Simulation summary

DFT (PBEsol) gives a C dopant on a P site in LaPt₂SnP (Cmme) (1 in 6) an energy of substitution of 3.6 eV.